First-principles data

r2SCAN meta-GGA run on BiNa2Cs(110) surface in Fm-3m, 5.7 Å thin film finished: average nearest-neighbour interatomic distance = 3.292 angstrom, height difference between the highest and lowest nuclei in the film = 4.780 angstrom, closest atom–atom distance = 3.143 angstrom
GGA-PBEsol run on RuNi4 in Immm, (010) surface, 7.1 Å film finished: average nearest-neighbour interatomic distance = 2.430 angstrom, height difference between the highest and lowest nuclei in the film = 5.208 angstrom, closest atom–atom distance = 2.427 angstrom